First-principles data

BeCO<sub>3</sub>·H<sub>2</sub>O (Cc, no. 9)
functional: HSE06
calculated band gap: 7.69 eV